Computed values

* Si on C's site near the interface of SiO2 on 4H-SiC(11-20), 0.3 Å into the 4H-SiC from interface 2, at a site bonded to 1 O + 3 Si: HSE (remark: one site in one model; one charge is only metastable; includes a wider rearrangement of the stack; its depth differs with its charge; this method missed its lab check) thermodynamic charge-state transition energy (0/-1) measured from the valence band top of 4H-SiC 3.97 eV, E<sub>C</sub> − ε(0/-1) of 4H-SiC -0.84 eV, (0/-1) charge transition level above the VBM of amorphous SiO<sub>2</sub> 6.08 eV, depth of the (0/-1) defect level below the conduction band edge of amorphous SiO<sub>2</sub> 1.39 eV